Calculated properties

Q: What does vdW-DF2 give for a (001) slab of InSc2N3 in P4/nmm (13.6-Å-thick slab)?
A: The ionization energy is 4.41 eV.

Q: What does rMS-RPBEl give for a neutral titanium monovacancy (V_Ti) (site 2 of 5) in Ti7HfC2N2 in Pmm2 (36-atom host supercell, chemical potentials taken from the elemental phases) (remark: doubtful: it includes the strain energy of another functional's geometry)?
A: The defect formation energy is 3.91 eV.